Simulation summary

Hg5SSeTe3 [R3m]
functional: PET-OMAD-S (machine-learned potential)
volume: 31.6 Å³ per atom

Cd2S2Te3Zn3 [Cm]
functional: PET-OMAD-S+D3(BJ) (machine-learned potential)
volume: 25.5 Å³ per atom